First-principles data

Q: What does r2SCAN+U give for MnTaO4 (P2/c)?
A: The net moment is 0.67 μB/atom.